tetragonal Al1 Co2 Ta1 [No. 123] / DFT-PBE / softest optical mode frequency at q = 0 (negative if unstable) 138.8 cm⁻¹
tetragonal Ag1 Fe1 O4 Sb1 [No. 95] / PBE+U / maximum local spin moment 3.740 μB
trigonal B1 In1 P2 [No. 156], +2% axial strain in the [0001] direction / DFT-PBEsol / V/N 17.8 Å^3/atom
tetragonal WSi2 [I4/mmm], -0.5% biaxial strain in the (100) plane / DFT-PBEsol / electronic density of states near the Fermi level (within about 0.2 eV) 0.082 states/eV per atom / strain-induced change in total energy 1.256 meV atom⁻¹ / mean in-plane normal stress in the tension-positive convention -2.772 GPa
Cr2 Ge1 I2 Pb1, two-dimensional crystal, +0.5% equibiaxial in-plane strain / DFT-PBE / net magnetic moment μ 1.36 μ_B/atom
cubic PtAl2 (platinum dialuminide) [No. 225], in the PtIn2 lattice / DFT-r2SCAN / electronic density of states near the Fermi level (within about 0.2 eV) 0.447 states/eV per atom / ⟨vF⟩ 9.603 10⁵ m/s
cubic Hg1 Li1 P1 [No. 216], (111) in-plane biaxial strain of +3%, no out-of-plane cell relaxation / DFT-PBE (remark: without LO-TO splitting) / ω_max(Γ) 226 cm⁻¹
SrHF [F-43m], -1.5% biaxial strain in the (001) plane / DFT-PBEsol (remark: without LO-TO splitting) / ω_max(Γ) 857 cm⁻¹
Sb4Se3Te3 [Pm] / DFT (LDA) (remark: doubtful: it includes the strain energy of another functional's geometry) / formation energy -0.13 eV/atom
trigonal ZnSiN2 (zinc silicon nitride) [No. 156] / DFT-PBEsol / hole effective mass mh* harmonically averaged over directions 0.616 m₀ / isotropic shear modulus μ (Hill approximation) 94.31 GPa / Young's modulus (Voigt–Reuss–Hill average) 241.6 GPa / elastic tensor component C11 319.4 GPa / elastic tensor component C12 125.4 GPa
tetragonal Nb1 O4 Ti1 [No. 88] / SevenNet-0 (machine-learned potential) (remark: without LO-TO splitting) / ω_max(Γ) 590 cm⁻¹
orthorhombic Ca2 O6 Pd3 Sr1 [No. 65] / MACE-MPA-0 (machine-learned potential) / softest optical mode frequency at q = 0 (negative if unstable) -142.0 cm⁻¹
rhombohedral Ca1 Fe4 O8 Zn1 [No. 160] / rigid-ion Morse (force field) / V/N 10.9 Å^3/atom
tetragonal C2 Ge1 Mn6 Sn1 [No. 123], biaxially strained by -3% in the (001) plane / DFT-PBEsol / a 3.679 Å / lattice constant c 7.712 Å / ρ 8.668 g/cm³ / mean distance to the closest neighbouring atom 2.011 Å / minimum first-shell coordination distance d_min of Mn 1.842 Å / maximum distance from Mn to its first-shell neighbors 1.933 Å
tetragonal Cd1 O6 Sn5 [No. 99], under 4 GPa pressure / r2SCAN+D3(BJ) (remark: doubtful) / electronic density of states near the Fermi level (within about 0.4 eV) 0.165 states/eV per atom
KGdSeTe [R3m] / DFT-PBE / maximum local spin moment 6.763 μB
monoclinic K2 N1 O6 P1 [No. 6] / DFT-PBEsol / formation energy -1.55 eV/atom
tetragonal Al1 Ga2 P3 [No. 119] / DFT-PBEsol (remark: doubtful) / average electron effective mass 0.36 m₀
monoclinic Cd2 N4 Si1 Sn1 [No. 7] / MACE-MPA-0 (machine-learned potential) / formation energy -0.17 eV/atom
Sr2ZrRuO6 [P4/mmm] / DFT-PBEsol (remark: not the ground state) / formation energy -2.61 eV/atom
hexagonal BN (boron nitride) [No. 187], +0.5% axial strain in the [11-20] direction / rev-vdW-DF2 / strain-induced change in total energy 0.554 meV atom⁻¹ / axial stress under uniaxial loading (tensile positive) 4.185 GPa
GeSi3O8 [C2], +1.2% uniaxial strain along [010] / AM05 / strain-induced change in total energy 0.304 meV atom⁻¹ / axial stress under uniaxial loading (tensile positive) 0.589 GPa
Au2O3I [R-3m] / SCAN (remark: doubtful) / electronic density of states near the Fermi level (within about 0.4 eV) 0.731 states/eV per atom
WRuIr2O8 [Cmmm], -0.5% biaxial strain in the (010) plane / DFT-PBE / electronic density of states near the Fermi level (within about 0.4 eV) 0.385 states/eV per atom / strain-induced change in total energy 1.243 meV atom⁻¹ / mean in-plane normal stress in the tension-positive convention -3.260 GPa